Calculated properties

compound  space group  system  functional  remark  top zone-centre optical mode [1/cm]
Pd2PtCu  P4/mmm  on the lattice of Pd2PtAu  GGA-PBEsol  without LO-TO splitting  179
Mg₃Y₂Hf  P4/mmm  -  MACE-MPA-0 (machine-learned potential)  without LO-TO splitting  244